Computed values

[RPBE//rev-vdW-DF2] NH3* dissociation to NH2* and H* on the Mo(110) surface at a Cp precoverage of 1.7 nm⁻², 1.75 nm² surface supercell (remark: not checked against measurements): reaction energy for separately adsorbed reactants and products = -0.68 eV
[RPBE//rev-vdW-DF2] H-elimination step cyclo[C(CH2CH3)CH2CH2CH2CH2CH]* → cyclo[C(CH2CH3)CH2CH2CH2CHCH]* + H* on an Ru(0001) slab (remark: not checked against measurements): reaction energy for separately adsorbed reactants and products = -0.37 eV